Calculated properties

Mo [Im-3m], S on Mo's site at the ⟨100⟩ edge dislocation, Burgers vector ⟨100⟩, line along ⟨011⟩, glide plane (011), one defect per 8.9 Å of line; RPBE on PBEsol geometries (remark: the same calculation in r2SCAN missed its lab check in other metals); Eb to the dislocation, positive if attractive 2.69 eV
cubic Y₂O₃ [#206], interstitial Mn atom, Δμi = 0 for all elements, relative to the elemental phases; rev-vdW-DF2 with HSE06 band edges (remark: a lower state may be missing; not checked against measurements); E_form (EF at midgap) 2.41 eV; equilibrium charge state for a mid-gap Fermi level 2 e
N_O with added H near the a-HfO₂/a-InGaZn₄O₇ interface, 0.5 Å deep in a-InGaZn₄O₇, measured from interface 1; HSE (remark: one site in one model; the passivant doesn't stay bonded at the defect; a nearby site is lower; a lower state of another sort isn't counted; includes a wider rearrangement of the stack; its depth differs with its charge; this method missed its lab check); (+6/+4) charge transition level above the VBM of amorphous InGaZn₄O₇ 1.39 eV
rutile SnO2 [P42/mnm], Mg on Sn's site, charge -1, 1 unpaired electron, no free-carrier scattering, 1e20 defects/cm³, averaged over directions; HSE06 (partly with r2SCAN force constants) + T-matrix and Boltzmann transport (remark: the same calculation in r2SCAN missed its lab check on dopants that give free carriers; the defect's scattering is probably a little low; leaves out scattering by the defect's spin or reorientation; the change in the bonds probably reaches beyond the atoms calculated); κL reduction at 300 K 30 %; extra thermal resistivity at T = 300 K 9.1 m K/kW
monoclinic ZrO₂, Hf dopant on a Zr site paired with a N dopant on an O site, charge +2, spin 1/2, on the O site with 3 Zr at a mean 2.09 Å, about C1 symmetry, nucleus: O with 1 Hf at 2.06 Å and 2 Zr at 2.08 to 2.13 Å, 2.71 Å from the atom with the most spin; HSE; local p-channel spin population (PAW-sphere projection) 0.021 electrons
wurtzite ZnO [#186], interstitial Ni atom, in the most stable geometry along its diffusion pathway; r²SCAN (remark: a rival form or path lies close; not checked against measurements); relaxation volume for q = +2, EF at the VBM 12.2 Å^3; relaxation volume ΔV_rel of the +2 charge state, Fermi energy at the conduction band edge 15.5 Å^3
conversion of [SiO(OH)₃]⁻ and C₉H₇NO into [Si(C₉H₆NO)(OH)₄]⁻ in water, ligand, in any protonation state: 8-hydroxyquinolinate; r2SCAN-D4/SMD//B3LYP-D4 with 12 explicit outer waters (remark: not checked against measurements, and ωB97M-V/SMD's mean absolute error on binding constants is 2.5 log units); log_10 K (25 °C) -3.2
otherwise clean Si(001)-(2×1) surface, reaction NH2* → NH* + H* (decomposition of an adsorbed fragment; the group's H moves to a surface Si atom that is two bonds from its site, and its N atom bonds to a surface Si atom that is bonded to its site) at the two atoms of one dimer (Si-NH2 and Si-H), 2.36 nm² supercell; r2SCAN+rVV10; product-state bond length of the newly formed H–Si bond 1.50 angstrom; product-state bond length of the newly formed N–Si bond 1.75 angstrom
CeO2 [Fm-3m], cleavage on the (311) plane, fluorite-type structure, cut between atomic planes 0.82 Å apart, with O outermost on both sides; r2SCAN+rVV10 on r2SCAN geometries (remark: not checked against measurements; the clean faces are a reconstruction, which may need heat to form); relaxed work of separation W_sep in the 1×1 surface cell (both surfaces combined) 3.24 J/m^2
substrate-free (010) film of beta-Ga₂O₃ (C2/m) made up of 10 cationic layers, reference cell for hkl: 12.2 × 3.0 × 5.8 Å, adsorbate loading per face: 3 NH₃ per 69 Å²; r2SCAN+rVV10 (remark: not checked against measurements); mean bond length in cation plane 1 from each surface, averaged over both sides 1.898 angstrom; mean bond length in cation plane 2 from each surface, averaged over both sides 1.927 angstrom; mean bond length in cation plane 3 from each surface, averaged over both sides 1.925 angstrom; mean bond length in cation plane 4 from each surface, averaged over both sides 1.931 angstrom; mean bond length in cation plane 5 from each surface, averaged over both sides 1.929 angstrom
hydroxylated (001) face of monoclinic-phase HfO₂ bearing 7.6 bridging OH groups per square nanometer, surface Hf atom (bonded to 6 O, and to Cl of the adsorbate; 1.1 Å below the adsorbate-free surface's top heavy atom; one of 2 alike) beside reacted AlCl3 (split into AlCl2 (on Hf and O) and Cl (on Hf)), at a coverage of 0.95/nm²; r2SCAN+rVV10 (remark: other products may be lower); minimum Hf–O bond length 1.91 angstrom; maximum Hf–O bond length 2.39 angstrom; Hf–Cl bond length to the adsorbate 2.68 angstrom
wurtzite InN, La dopant on an In site, neutral defects, 1 × 10²⁰ cm⁻³, directionally averaged; HSE06 (partly with r2SCAN force constants) + T-matrix and Boltzmann transport (remark: the same calculation in r2SCAN missed its lab check); lattice contribution to thermal conductivity at 300 K including boundary scattering with Lb = 20 nm 11.3 W/mK; lattice contribution to thermal conductivity at 300 K including boundary scattering with Lb = 100 nm 27.2 W/mK; lattice contribution to thermal conductivity at 300 K including boundary scattering with Lb = 1000 nm 52.0 W/mK
isolated Na atom on TiN(111) capped with a complete layer of O on the lattice sites of the next N layer; transition-state theory on r2SCAN+rVV10 (remark: this method missed its lab check on barriers; an idealized termination; only a scale, as the barrier is under 3 kT); single-path hopping rate in the most favorable direction at 400 °C 2.7e+11 s⁻¹
reaction HI* → H* + I* on Ni-terminated δ-Ni2Si(100) (axes b < a < c) precovered with 6.7 I per nm², supercell area of 1.05 nm²; r2SCAN+rVV10//rev-vdW-DF2 (remark: not checked against measurements); ΔE of reaction with adsorbates at infinite separation -1.02 eV
gaseous SiH2(NsBu2), name: (di-sec-butylamido)dihydridosilicon; binary-encounter-Bethe (BEB) theory on G0W0 levels//ωB97X-D3(BJ) (remark: not checked against measurements); electron energy at the ionization cross section maximum 70 eV
precursor complex in the gas-phase ligand metathesis of HfH₃I with AlH₃ giving HfH₄ and AlH₂I, spin singlet; ωB97X-D3(BJ); Mayer bond order (MBO) of the additional H–Al bond linking the reactants 0.65; Hirshfeld charge of the first reactant fragment -0.12 e
amorphous In-Zn oxide (In:Zn = 2:1), O atom (bonded to 2 In and 1 Zn; to 1 In and 2 Zn without the defect; 3.00 Å from the defect) at interstitial H (charge -1; as H on metal; nearest metals Zn at 1.6 Å, Zn at 1.7 Å, In at 2.9 Å, In at 3.3 Å and Zn at 3.6 Å); LAK on r2SCAN geometries (remark: such values missed their lab check; a learned potential made the glass; usually not the lowest form at this charge; includes a lasting rearrangement of the glass); ¹⁷O C_Q 5.78 MHz
wurtzite AlN [P63mc], Ti on Al's site next to interstitial H, net spin 0 μB at charge +2 and 1 μB at charge +1, in a metastable form at charge +1; DD-r2SCAN (remark: one charge is never the lowest (negative U); the pair isn't bound at some charges; such barriers missed their lab check, and real ones can be far lower); classical electron capture barrier at charge +2 from the configuration coordinate diagram 1.76 eV; Marcus-theory energy barrier to electron capture, initial charge +2 1.45 eV; classical activation energy for hole capture at charge +1, from the CC diagram 1.97 eV; non-radiative hole-capture barrier by Marcus theory, starting from charge state +1 1.70 eV
4H-SiC, N dopant on a C site paired with an interstitial N atom, k-type C site, M = 1 μB (q = +1), M = 0 μB (q = 0), metastable structure at q = 0; HSE (remark: it has rearranged away from the named sites; such values missed their lab check); E_rel (q = +1, from the q = 0 geometry) 1.18 eV; Huang–Rhys factor on the q = +1 potential energy surface, starting from the q = 0 structure 24; ħΩ (charge +1, +1/0 configuration coordinate) 48 meV; E_rel (q = 0, from the q = +1 geometry) 0.98 eV; Huang–Rhys factor on the q = 0 potential energy surface, starting from the q = +1 structure 16; ħΩ (charge 0, +1/0 configuration coordinate) 57 meV
α-cristobalite SiO2(101) with 4.9 single silanols per nm², band of the rock of CH2 bonded to two C (mixed with the rock of CH3 bonded to C; one mode per cell) at the reacting site before the step O-Ru(EtCp)* + N2H4 → O-Ru(NHNH2)* + EtCpH (earlier: Ru(EtCp)(dmpd) binds at O-H and loses dmpd as Hdmpd; dmpd = 2,4-dimethylpentadienyl), 1.6 nm² cell; GGA-PBEsol (remark: not checked against measurements; another conformer than in r2SCAN+rVV10; rough, from few k-points); IR intensity per cell summed over both in-plane directions 8.8 km/mol
threefold-coordinated As with a dangling bond (bonded to one Al, one Ga and one In) near the interface of Al₂O₃ on As-terminated (001) In₀.₅Ga₀.₅As, 1.1 Å into the In0.5Ga0.5As from interface 1, the upper As-terminated (001) face of In0.5Ga0.5As against Al2O3, total charge 0, reaction: among the atoms of As• + NH3, a step that breaks As-As and N-H and forms As-H and As-N; r²SCAN (remark: one path at one site in one model; not checked against measurements); initial-state energy relative to the isolated neutral dangling bond and gas-phase NH₃ -0.46 eV; final-state energy relative to the isolated neutral dangling bond and gas-phase NH₃ 0.24 eV
tetragonal TiTaN₂ [#141], Pt diffusion via vacancies, ordered compound, not a random alloy, X_N–V_N pair (X = migrating atom); PBEsol on r2SCAN geometries (remark: not checked against measurements; activation energies built on it missed their lab check); diffusion barrier along [010] 2.94 eV; upper bound on the 3D migration barrier 3.01 eV; highest saddle-point energy for solute jumps, relative to the most stable solute–vacancy pair 1.99 eV
elementary step CH₃CHCH₂* + * → CH₂CHCH₂* + H* on Rh(100); r2SCAN+rVV10//rev-vdW-DF2 (remark: the same calculation in rev-vdW-DF2 missed its lab check); activation energy from the adsorbed reactant 0.19 eV; transition-state energy relative to the gas-phase reactant -1.52 eV
indium vacancy after addition of 2 H in the near-interface region of Al₂O₃ (amorphous) on In₂O₃(001) (bixbyite), distance to interface 1: 3.7 Å, bixbyite In₂O₃ side; HSE (remark: one site in one model); total spin magnetisation in charge state +1 2 μB; Hirshfeld spin population of the most spin-polarized atom, O, charge state +1 0.88 μB